DFT results

- Si: the Si(001) surface with 4 Cl and 2 Si added, structure 7795db: r2SCAN energy relative to the initial configuration -2.22 eV
- HfO2: monoclinic HfO2 with 2 Al and 2 H added, and 2 Hf and 1 O removed, in charge state +2, structure f37861: PBEsol energy relative to the initial configuration 0.17 eV
- CdTe: CdTe with 1 In and 1 P added, and 1 Cd and 2 Te removed, in charge state −2, structure 01c568: r2SCAN energy relative to the initial configuration 0.02 eV
- Ge: germanium with 1 F and 1 Ge added, in charge state +1, structure 341dff: r2SCAN energy relative to the initial configuration -1.65 eV
- InP: InP with 2 C and 2 O added, and 1 In and 1 P removed, in charge state −2, structure 7adb88: PBEsol energy relative to the initial configuration 0.45 eV
- GaN: GaN with 1 F, 1 O and 2 H added, and 1 Ga and 1 N removed, in charge state −1, structure c59cad: r2SCAN energy relative to the initial configuration -7.11 eV
- WS2: monolayer WS2 with 1 Au, 1 P and 1 W added, and 2 S removed, structure a7f37d: PBEsol energy relative to the initial configuration -7.85 eV
- SiC: 4H-SiC with 2 C and 1 O added, and 1 Si removed, structure 436d65: PBEsol energy relative to the initial configuration 0.05 eV